First-principles data

PBEsol molecular dynamics predicts that one impact of a neutral 25 eV Xe atom on Mo(110) with 0.5 ML O in threefold hollows, (2×1) (incident along the normal, on a line that passes 0.97 Å from Mo 0.1 Å below the top and 1.70 Å from Mo at the top, slab at 0 K) (remark: not checked against measurements; one trajectory, not a mean) has a greatest depth of the Xe (below the host's highest atom, negative above it) of -0.97 Å and a greatest recoil energy of any of the slab's atoms of 10.01 eV.